First-principles data

compound; functional; remark; result
the reaction cyclo[CCCHCHCHCH]* → CHCHCHCHCC* on Mo(111); harmonic transition-state theory on optB88-vdW//rev-vdW-DF2; the same calculation in rev-vdW-DF2 missed its lab check on barriers; "log10 k_f(200 °C) in s⁻¹ 5.9; log10 k_f(300 °C) in s⁻¹ 7.1; log10 k_f(400 °C) in s⁻¹ 8.0; lg(k_rev/s⁻¹) at 300 °C 4.7"
reaction Ru(EtCp)* + O* → Ru* + cyclo[C(CH2CH3)(O)CHCHCHCH]* on Ru(0001); harmonic transition-state theory on RPBE//rev-vdW-DF2; only an estimate, as no saddle converged; "log₁₀(k_1/s⁻¹), forward step, per site with θ = 1 for each adsorbed reactant, T = 200 °C -16.0; log₁₀(k_1/s⁻¹), forward step, per site with θ = 1 for each adsorbed reactant, T = 300 °C -11.1; log₁₀(k_1/s⁻¹), forward step, per site with θ = 1 for each adsorbed reactant, T = 400 °C -7.7; log10 of the backward rate constant in site⁻¹ s⁻¹ at 300 °C and unit coverages 7.6"